First-principles data

[r²SCAN] intermetallic NbRuIrCu [Pmmm, no. 47]: density = 13.18 g/cm³, mean distance to the nearest neighbour = 2.666 Å, lattice constant a = 3.618 Å, lattice constant b = 3.916 Å, lattice constant c = 3.998 Å, mean distance from the Cu site to its 12 nearest neighbours = 2.720 Å
[SevenNet-0 (machine-learned potential)] Ni3MgC [Pm-3m]: volume = 11.1 Å³ per atom
[HSE] intermetallic Ti4TaAg3 [P4/mmm, no. 123]: bulk modulus = 122 GPa
[GGA-PBEsol] LiHfIrSi (lithium hafnium iridium silicide) [F-43m, no. 216]: electron effective mass = 0.49 electron masses
[vdW-DF2] MgZnCdSSe2 [Cc]: hole mass (harmonic mean over directions) = 0.379 m_e, energy of mixing from MgCd2SSe2 and MgZn2SSe2 in the Cmc21 structure = 0.996 meV/atom
[vdW-DF3-opt1] InGa3Al2P4As2 [Cm, no. 8]: electron effective mass = 0.09 electron masses
[rev-vdW-DF2] Sr2MgPbS4 (strontium magnesium lead sulfide) [P2/m, no. 10]: electron effective mass = 0.36 electron masses
[r²SCAN] hexagonal Mn3Ge, biaxially strained by +2.4% in the (11-20) plane, cell otherwise fixed: mean distance to the nearest neighbour = 2.718 Å, shortest distance from Ge to its first shell of neighbours = 2.726 Å, longest distance from Ge to its first shell of neighbours = 2.782 Å
[HSE] Co4Si (cobalt silicide) [I4/m, no. 87], -1% [001] uniaxial strain: volume = 11.4 Å³ per atom
[optB88-vdW] intermetallic WCoCu [Imm2, no. 44]: volume = 12.6 Å³ per atom
[DFT-LDA] intermetallic Ba3Bi2 [R-3, no. 148] (remark: doubtful: it includes the strain energy of another functional's geometry): formation energy = -0.97 eV per atom
[DFT-LDA] intermetallic CsKTl2Pb2 [P4mm, no. 99]: bulk modulus = 17 GPa
[r²SCAN] intermetallic Pd7Sn [Fm-3m, no. 225]: volume = 15.5 Å³ per atom
[vdW-DF3-opt1] intermetallic Mg3Sc2Os [P4/mmm, no. 123]: formation energy = -0.25 eV per atom
[PET-OMat-S (machine-learned potential)] Sc3Au2Sn3 [P-62m]: formation energy = -0.68 eV per atom
[r²SCAN] Sr2OI2 [Ibam], -1% biaxial strain in the (100) plane (remark: without LO-TO splitting): highest zone-center phonon = 457 cm⁻¹